Calculated properties

CuTaS3 (space group Pnma) was studied in phonons at Γ and the response to a field (r2SCAN+rVV10), where its relative permittivity εr (static, AMSET input) equals 19.9 and its effective POP energy equals 32 meV.

Within phonons at Γ and the response to a field (r2SCAN+rVV10), defect chalcopyrite CdIn2Te4 is found to have a relative permittivity εr (static, AMSET input) of 11.5 and an effective POP energy of 19 meV.

Within phonons at Γ and the response to a field (r2SCAN), zinc-blende BePo (temperature: 600, bands: hse06, carriers: holes, doping: 19) is found to have a relative permittivity εr (static, AMSET input) of 9.7 and an effective POP energy of 57 meV.

Within phonons at Γ and the response to a field (r2SCAN+rVV10), GaAlTe3 (space group #9) is found to have a relative permittivity εr (static, AMSET input) of 11.7 and an effective POP energy of 20 meV.